Calculated properties

Task: estimate the DFT-PBEsol result for a (10-11)-oriented Ni6Nb2Ta5 surface in R-3m (12.5 Å film).
Answer: workfunction 4.35 eV

Task: estimate the r²SCAN+SOC result for a (10-10)-oriented AlCu3La2 surface in P63/mmc (4.8 Å film).
Answer: workfunction 2.40 eV

Q: What does DFT-PBEsol give for a (11-20)-oriented AlCuRu4Mo2 surface in R-3m (10.6 Å film)?
A: The workfunction is 4.87 eV.

Q: What does DFT-r2SCAN give for a (001)-oriented Pd2PtHf surface in Cmcm (6.9 Å film)?
A: The workfunction is 5.02 eV.

Task: estimate the DFT (LDA) result for a (110)-oriented slab of PdPtZrSc (about 9 Å thick).
Answer: workfunction 3.41 eV

Q: What does DFT-HSE06 give for a (101) film of CaGe3 (about 13 Å thick, with Si for the outermost Ge)?
A: The workfunction is 4.17 eV.

Q: What does DFT (LDA) give for Bi replacing Te (BiTe) in a sheet of MoSeTe (1 in 12) (remark: doubtful)?
A: The workfunction is 5.02 eV.

Task: estimate the DFT-PBEsol result for a (110)-oriented MoTa3Si2 surface in Fmm2 (6.5 Å film).
Answer: workfunction 4.20 eV

Task: estimate the r²SCAN+rVV10 result for a (110)-oriented CuAu3Hf2 surface in P4mm (4.9 Å film).
Answer: workfunction 4.53 eV

Q: What does DFT-r2SCAN give for the (100) surface of BaPt4Si4 in I4/m (16.9 Å film)?
A: The workfunction is 4.18 eV.

Q: What does r²SCAN+rVV10 give for a (100)-oriented SnNi2BaSb surface in P4/nmm (6.8 Å film)?
A: The workfunction is 3.48 eV.

Q: What does TASK give for a (100)-oriented InSrP surface in P4/nmm (10.7 Å film) (remark: doubtful)?
A: The workfunction is 3.22 eV.

Task: estimate the r²SCAN+rVV10+SOC result for a (10-10)-oriented PtRu4 surface in P63/mmc (9.4 Å film).
Answer: workfunction 5.04 eV

Task: estimate the DFT-r2SCAN result for a (110)-oriented slab of WTa3 (about 9 Å thick, with V for the outermost W).
Answer: workfunction 4.80 eV

Q: What does DFT-HSE06 give for the (10-10) surface of Ru4Rh in P-3m1 (9.3 Å film)?
A: The workfunction is 4.77 eV.

Q: What does DFT-r2SCAN give for a (100)-oriented Al2GaCu5 surface in I4/mmm (8.4 Å film) (remark: doubtful)?
A: The workfunction is 4.69 eV.

Q: What does r²SCAN+SOC give for a (110)-oriented W4Nb surface in C2/m (8.5 Å film)?
A: The workfunction is 4.48 eV.

Task: estimate the DFT-PBEsol result for a (0001)-oriented Cu3Ag2 surface in R-3m (10.7 Å film).
Answer: workfunction 4.61 eV

Q: What does HSEsol give for a (10-10)-oriented Bi2SbTe surface in R-3m (8.0 Å film)?
A: The workfunction is 4.44 eV.

Q: What does rVV10 give for a 2D slab of UNI in P4/nmm (2 layers) (remark: doubtful)?
A: The workfunction is 4.47 eV.

Task: estimate the DFT-r2SCAN result for a (010)-oriented PtYbGe surface in Pnma (6.5 Å film).
Answer: workfunction 3.90 eV

Q: What does DFT-r2SCAN give for a (11-20)-oriented ordered Ba0.5Ca0.5As surface in P-6m2 (11.8 Å film) (remark: doubtful)?
A: The workfunction is 2.80 eV.

Q: What does r²SCAN+SOC give for a (11-20)-oriented SnY2N surface in P63/mmc (8.7 Å film)?
A: The workfunction is 2.98 eV.

Task: estimate the OFR2 result for a (10-11)-oriented slab of Ag4Au (about 10 Å thick ({733} on the underlying cubic axes), with In for the outermost Ag).
Answer: workfunction 4.27 eV